DFT results

1. low-density amorphous InGaZnO₄ (5.24 g/cm³), O atom (bonded to 1 In, 1 Ga and 2 Zn; 3.42 Å from the defect) at an O vacancy holding one H (charge -1; as H on metal; the missing O was bonded to 1 Ga and 2 Zn; nearest metals Zn at 1.6 Å, Ga at 1.7 Å, Zn at 2.1 Å, Zn at 2.8 Å and Zn at 3.7 Å): DFT-r2SCAN (remark: such values missed their lab check; a learned potential made the glass; it may ionize in a larger cell; metals trap two of the electrons, and in HSE06 such forms are almost never as stable as charge +1) C_Q (e²qQ/h) of ¹⁷O 0.88 MHz, quadrupole asymmetry parameter η 0.56